[r²SCAN] ScTaO4 (scandium tantalum oxide) (P21/c): electronic permittivity = 4.85, lowest optical vibration at Γ = 74 cm⁻¹, highest vibration at Γ, with the longitudinal shift = 865 cm⁻¹, mean frequency of the polar vibrations = 99 cm⁻¹, least principal static permittivity = 32.3